Calculated properties

RPBE ΔSCF on r2SCAN+rVV10 geometries run on bare (0001)-oriented cobalt surface, surface Co atom (bonded to 9 Co, and to C of the adsorbate; 0.1 Å above the adsorbate-free surface's top heavy atom) beside intact adsorbed W(CO)6, surface coverage 1.19 nm⁻² (remark: its lab check passed, but had no case like this; its calibration, in a metal, may not carry over; at best metastable, as a reacted form is lower; about the mean of a spin-split line) finished: EB(Co 2p3/2) (EF = 0, calibrated to one experimental line) = 778.39 eV